Simulation summary

formula & symmetry & system & method & remark & result \\
\hline
orthorhombic PdSr$_2$O$_4$ & Cmmm & - & DFT (r2SCAN) & doubtful & mean electronic relative permittivity 4.564; long-wavelength refractive index (mean over directions) 2.136 \\
monoclinic ZnSr$_2$TeO$_6$ & C2/m & - & SG4 & - & mean electronic relative permittivity 4.344; long-wavelength refractive index (mean over directions) 2.084 \\
triclinic SnHgNa$_2$SeS$_3$ & P1 & - & DFT-PBEsol & - & mean electronic relative permittivity 5.372; long-wavelength refractive index (mean over directions) 2.318 \\
orthorhombic MgLi$_2$BrCl$_3$ & Amm2 & - & BLYP & - & mean electronic relative permittivity 2.943; long-wavelength refractive index (mean over directions) 1.715 \\
tetragonal CuCs$_5$O$_2$Te & P4/mmm & under 1 GPa pressure & DFT (r2SCAN) & doubtful & mean electronic relative permittivity 3.576; long-wavelength refractive index (mean over directions) 1.891 \\
cubic TiCaF$_6$ & Fm-3m & - & N12 & - & mean electronic relative permittivity 2.081; long-wavelength refractive index (mean over directions) 1.443; birefringence (extraordinary less ordinary index) 0.000 \\
monoclinic Zn$_3$Mg$_3$GeO$_8$ & C2/m & - & SOGGA & - & mean electronic relative permittivity 3.896; long-wavelength refractive index (mean over directions) 1.974 \\
orthorhombic PdNa$_2$Se$_2$ & Cmc2$_1$ & - & r2SCAN+D3(BJ) & - & mean electronic relative permittivity 7.274; long-wavelength refractive index (mean over directions) 2.697 \\
HfZrO4 & Pc & - & DFT (r2SCAN) & - & mean electronic relative permittivity 4.871; long-wavelength refractive index (mean over directions) 2.207 \\
monoclinic Cs$_4$Si$_2$As$_3$P & Cm & - & r2SCAN+D4 & - & mean electronic relative permittivity 5.402; long-wavelength refractive index (mean over directions) 2.324 \\
monoclinic Zn$_7$MgS$_4$O$_4$ & Cm & - & r2SCAN+D4 & - & mean electronic relative permittivity 4.881; long-wavelength refractive index (mean over directions) 2.209 \\
RbSbTe2 & R-3m & - & DFT-PBEsol & doubtful & mean electronic relative permittivity 13.13; mean lattice thermal conductivity at 300 K 1.621 W/(m K); lattice thermal conductivity across the c axis at 300 K 1.756 W/(m K); lattice thermal conductivity along the c axis at 300 K 1.351 W/(m K); mean lattice thermal conductivity at 300 K with a single isotope of each element 1.629 W/(m K); long-wavelength refractive index (mean over directions) 3.624 \\
hexagonal NaBrF$_2$ & P6$_3$/mmc & under 4 GPa pressure & HLE16 & - & mean electronic relative permittivity 2.153; long-wavelength refractive index (mean over directions) 1.467 \\
CaSc2O4 & Fd-3m & - & r2SCAN+D3(BJ) & - & mean electronic relative permittivity 3.785; long-wavelength refractive index (mean over directions) 1.946; birefringence (extraordinary less ordinary index) 0.000 \\
CsInI2 & C2/c, #15 & - & DFT (r2SCAN) & - & mean electronic relative permittivity 3.672; long-wavelength refractive index (mean over directions) 1.916 \\
MgZnSeTe & Cc & - & DFT-PBEsol & - & mean electronic relative permittivity 6.603; long-wavelength refractive index (mean over directions) 2.570 \\
Li2CdSiSe2Te2 & Fmm2 & - & DFT-PBEsol & doubtful & mean electronic relative permittivity 6.761; long-wavelength refractive index (mean over directions) 2.600 \\
orthorhombic GaAlBaSe$_4$ & Ama2 & - & r2SCAN+D4 & - & mean electronic relative permittivity 5.005; long-wavelength refractive index (mean over directions) 2.237 \\
Ca2Mg2AsSe2Cl & Imm2 & - & DFT-PBEsol & - & mean electronic relative permittivity 6.641; long-wavelength refractive index (mean over directions) 2.577 \\
tetragonal InNaRb$_2$F$_6$ & I4/m & biaxially strained by +2.4% in the (110) plane & DFT-PBEsol & - & mean electronic relative permittivity 2.164; long-wavelength refractive index (mean over directions) 1.471 \\
rhombohedral Ba$_2$PI & R-3m & - & DFT-PBEsol & doubtful & mean electronic relative permittivity 6.144; long-wavelength refractive index (mean over directions) 2.479 \\
orthorhombic GaCd$_2$NaSe$_2$S$_2$ & Fmm2 & - & DFT-PBEsol & - & mean electronic relative permittivity 6.019; long-wavelength refractive index (mean over directions) 2.453 \\
monoclinic ZrMg$_2$S$_2$O$_2$ & Cm & - & DFT (r2SCAN) & - & mean electronic relative permittivity 4.475; long-wavelength refractive index (mean over directions) 2.115 \\
tetragonal ScLiK$_2$I$_2$Br$_4$ & I4/m & - & DFT (r2SCAN) & - & mean electronic relative permittivity 3.467; long-wavelength refractive index (mean over directions) 1.862; birefringence (extraordinary less ordinary index) 0.049 \\
monoclinic SrS$_2$ & C2/c & using the CaS$_2$ cell parameters & DFT (r2SCAN) & - & mean electronic relative permittivity 5.706; long-wavelength refractive index (mean over directions) 2.389 \\
Cd3Mg3S2Se4 & P3m1 & - & DFT-PBEsol & doubtful & mean electronic relative permittivity 5.690; long-wavelength refractive index (mean over directions) 2.385 \\
rhombohedral Pb$_2$NaKBr$_6$ & R3 & - & DFT-PBEsol & - & mean electronic relative permittivity 4.253; long-wavelength refractive index (mean over directions) 2.062; birefringence (extraordinary less ordinary index) 0.016 \\
BaIn2O4 & Fd-3m & - & DFT (LDA) & - & mean electronic relative permittivity 4.413; long-wavelength refractive index (mean over directions) 2.101; birefringence (extraordinary less ordinary index) 0.000 \\
chalcopyrite AlAgTe$_2$ & - & -0.8% [110] uniaxial strain & HLE16 & - & mean electronic relative permittivity 6.197; long-wavelength refractive index (mean over directions) 2.489 \\
orthorhombic Al$_5$N$_3$O$_3$ & Pmm2 & - & DFT (r2SCAN) & - & mean electronic relative permittivity 3.355; long-wavelength refractive index (mean over directions) 1.832 \\
SrCu2SiS4 & I-42m & +3.6% biaxial strain in the (001) plane & DFT (r2SCAN) & - & mean electronic relative permittivity 6.359; long-wavelength refractive index (mean over directions) 2.522 \\
monoclinic ZrMgK$_2$S$_4$ & P2/m & - & DFT-PBEsol & doubtful & mean electronic relative permittivity 5.910; long-wavelength refractive index (mean over directions) 2.431 \\